DFT results

According to LDA, Te2VZr6 in P-62m has a ρ of 7.689 g/cc, an average distance from each atom to its closest neighbor of 2.795 Å, a lattice parameter a of 7.683 Å, a unit-cell edge length c of 3.606 Å and a mean bond length between the V site and its 6 nearest neighbours of 2.598 Å.
At the PBEsol level, Cd2SSe in Cm shows a ρ of 5.264 g/cc, an average distance from each atom to its closest neighbor of 2.556 Å, a lattice parameter a of 15.56 Å, a lattice parameter b of 4.218 Å, a unit-cell edge length c of 10.04 Å and a cell angle beta (conventional cell) of 105.3 °.